r²SCAN gives a neutral missing Cu atom (v(Cu)) in rhombohedral CuRh3Y2 (R-3m) (24 atoms per supercell, pure elements as reference) a formation enthalpy of 1.94 eV.

PET-MAD-S 1.6 (machine-learned potential) gives tetragonal Hf5Se4 (I4/m) an elastic modulus C44 of 58.40 GPa, a Poisson's ratio (Voigt–Reuss–Hill average) of 0.274, an isotropic aggregate V_P of 3.713 km s⁻¹, a transverse wave speed c_T in a polycrystalline solid of 2.073 km s⁻¹ and a Θ_D (elastic) of 248.3 K.

DFT-LDA predicts that orthorhombic Ag2Cu2Rh3 (Cmcm) has a computed bandgap of 0.00 eV.

r²SCAN predicts that the (010) surface of MgCd3S3Se (Cm) (10.3 Å film) has a conduction band minimum below the vacuum level of 3.97 eV.

r²SCAN gives orthorhombic Cu3VO6 (Cmc2_1) an a of 7.927 angstrom, a cell length b of 11.88 angstrom, a length of lattice vector c of 5.306 angstrom, a D_calc of 4.487 g/cm3, an average nearest-neighbour interatomic distance of 1.781 angstrom and a shortest interatomic distance of 1.660 angstrom.

r²SCAN gives monoclinic InHg2AgSeS3 (Cm) a D_calc of 6.338 g/cm3, an average nearest-neighbour interatomic distance of 2.525 angstrom, an a of 8.452 angstrom, a cell length b of 8.442 angstrom, a length of lattice vector c of 7.213 angstrom and a conventional-cell β of 125.6 °.

PET-OMat-S (machine-learned potential) gives tetragonal Sc5GeS4 (I4/m) (remark: without LO-TO splitting) a highest-frequency Γ mode without LO–TO splitting of 297 1/cm.

optPBE-vdW predicts that a substitutional Re impurity at the Mn site (Re(Mn)) (next to 6 Mn and 6 Ni) in rhombohedral Ni3Fe2Mn2 (R3m) (12.5% Re substitution) (remark: doubtful) has a density of states within about 0.4 eV of the Fermi energy of 1.492 states/eV per atom, a spin polarisation in the vicinity of the Fermi level of -13.60 %, a total magnetization of the cell of 38.82 μB and a largest atomic spin magnetic moment of 2.575 μB.

GGA-PBEsol predicts that orthorhombic Ti2NbHfO8 (Immm) has a density of states within about 0.4 eV of the Fermi energy of 0.462 states/eV per atom, a spin polarisation in the vicinity of the Fermi level of 25.52 % and a largest atomic spin magnetic moment of 0.195 μB.

GGA-PBEsol predicts that tetragonal Zn5ScMg4 (P4/mmm) (remark: without LO-TO splitting) has a highest-frequency Γ mode without LO–TO splitting of 244 1/cm.

GGA-PBEsol gives the (11-20) surface of BaCdOS (P63mc) (6.3 Å film) an E_surf of 0.58 J m-2.

HSE03 gives a free-standing 2D crystal of monoclinic Zr2HfSe2Te4 (Cm) (1L) a computed lowest direct bandgap of 0.328 eV.

GGA-PBEsol predicts that SrCa2Te3 (P-3m1) has an electron effective mass m* of 0.34 m0.

r²SCAN predicts that a substitutional C impurity at the N site (C(N)) in rhombohedral AlGa3N3P (R3m) (1 in every 12 substituted) has an a of 6.689 angstrom, a length of lattice vector c of 8.275 angstrom, a mean distance between the dopant and its 4 nearest neighbours of 2.048 angstrom and a ΔV_atom/V_atom of 0.609 %.

GGA-PBEsol predicts that the (11-20) surface of BaGa (P63/mmc) (14.0 Å film) has an E_surf of 0.58 J m-2.

B1WC gives neutral H at an interstitial site (H(i)) in trigonal HgAcO6I (P312) (27-atom host supercell) a computed largest spacing between adjacent energy levels near the Fermi level of 1.495 eV, a computed energy of the lowest unoccupied state relative to the highest occupied state of 1.187 eV, a total magnetization of the cell of 1 μB and a largest atomic spin magnetic moment of 0.172 μB.